First-principles data

r²SCAN predicts that PdAuRe2N4 in Pm has an atomic volume of 11.6 Å^3/atom.
r2SCANh predicts that AgBi8Sc7(BO3)16 in P1 has an enthalpy of formation of -2.50 eV per atom.
HSE predicts that K3VSe4 in P212121 has a theoretical E_g (direct) of 2.25 eV.
r2SCAN+rVV10 predicts that SrCd2As6O18 in R-3m has an atomic volume of 11.4 Å^3/atom.
r²SCAN predicts that the (011) surface of PdHf7O16 in C2/c has a surface energy per unit area of 1.50 J/m2.
r²SCAN predicts that Ca3InTe4 in P4/nmm has a ρ_calc of 4.82 g/cc, a signed distance to the hull of all other phases (positive above) of 41 meV/atom, an atomisation energy per atom of 3.74 eV per atom and a total DOS at the Fermi energy of 0.10 per eV per atom.
r2SCAN+rVV10 gives Bi2PtIr2Te4 in P-3m1 a bulk modulus B of 63 GPa.
r²SCAN predicts that the (0001) face of V3Mo3Te2Se10 in P31m (slab: large) has a r²SCAN adsorption energy of H of 0.02 eV, a ΔE_ads(OOH) at the r²SCAN level of 4.41 eV and a r2SCAN adsorption energy of H relative to that of OOH of -4.39 eV.
r²SCAN gives V2ReB2 in Pmmn a magnetic moment per atom of 0.00 μB/atom.
r²SCAN predicts that SrGe6N8 in Imm2 has a ρ_calc of 5.17 g/cc, a signed distance to the hull of all other phases (positive above) of -15 meV/atom and an atomisation energy per atom of 4.55 eV per atom.
r²SCAN predicts that Mg3HgB6O13 in Cmm2 has a ρ_calc of 4.18 g/cc, a signed distance to the hull of all other phases (positive above) of 34 meV/atom and an atomisation energy per atom of 5.99 eV per atom.
r2SCAN+rVV10 predicts that Cs2Cd3S4 in Ccce has a ρ_calc of 4.65 g/cc, a signed distance to the hull of all other phases (positive above) of -39 meV/atom and an atomisation energy per atom of 3.05 eV per atom.
r2SCAN+D4 predicts that ScTe3 in P21/m has a shear modulus of 14 GPa and an elastic modulus of 36 GPa.
r2SCAN+U predicts that NiGe(OH)6 in R-3 (remark: the magnetic order is undecided) has a magnetic moment per atom of 0.00 μB/atom.
r²SCAN predicts that La3Co in Pnma has a ρ_calc of 6.59 g/cc, an atomisation energy per atom of 4.15 eV per atom and a total DOS at the Fermi energy of 0.944 per eV per atom.
DD-r2SCANH with spin-orbit coupling gives Rb2Cu2ZrTe4 in C222 a theoretical E_gap of 2.19 eV.